First-principles data

Formula	Symmetry	Functional	Magnetic moment [μB per atom]
tetragonal NiPdGe	P4/nmm, #129	r2SCAN	0.00